Zr4Ta4C7 (space group R3m) (no spin) was studied in r²SCAN, where its volume equals 12.7 Å³ per atom.
Tl2OsO5 (space group P21/c) was studied in r²SCAN, where its formation energy equals -0.98 eV per atom.
Mg3Pt17Ga4 (space group I4/mmm) was studied in r²SCAN, where its volume equals 15.0 Å³ per atom.
Ti2Ge (space group P-62m) was studied in the RPA on formation and cohesion (on r2SCAN's orbitals), where its cohesive energy by the RPA equals 5.00 eV per atom.
Sc6Ni3Zn2 (space group I4/mmm) was studied in r²SCAN, where its formation energy equals -0.39 eV per atom.
Within HSE06, In15B2As15S62F2 (space group P1) is found to have a calculated band gap of 2.49 eV.
ordered MgTe0.25Se0.75 (space group P-3m1) was studied in HSE06, where its calculated least direct gap equals 2.06 eV and its calculated band gap with spin-orbit coupling equals 1.36 eV.
BaIrGe (space group P4/nmm) was studied in r²SCAN, where its density equals 7.68 g/cm³, its energy above competing phases equals -37 meV/atom, its cohesive energy equals 5.03 eV/atom and its states at Fermi level equals 0.49 per eV per atom.
ordered TiRu2Sn0.5Ge0.5 (space group I41/amd) was studied in r²SCAN, where its volume equals 14.5 Å³ per atom.
Mg19TiO20 (space group Cmmm) was studied in HSE06, where its calculated band gap equals 2.17 eV.
Within r²SCAN, KY2Th6Al14Te2 (space group P-6m2) is found to have a bulk modulus of 68 GPa.
Within r2SCAN+rVV10, Au2TeCl6 (space group C2/m) is found to have a net magnetic moment of 0.00 μB per atom.
Na2BaMg(PO4)2 (space group P-3) was studied in r²SCAN, where its net magnetic moment equals 0.00 μB per atom.
Within r2SCAN+rVV10, CrSiTe3 (space group R-3) is found to have a shear modulus of 19 GPa and a Young's modulus of 48 GPa.
Within r²SCAN, a (100)-oriented surface of Ba2PdAl2Si3S12 (space group I4/mcm) is found to have an ionization potential of 5.57 eV.
Within r²SCAN, a (112)-oriented surface of VAs2 (space group I4/mcm) (slab: large) is found to have an adsorption energy of COOH by r2SCAN of -1.54 eV, an adsorption energy of HCOO by r2SCAN of -2.54 eV and an adsorption energy of COOH less that of HCOO by r2SCAN of 1.000 eV.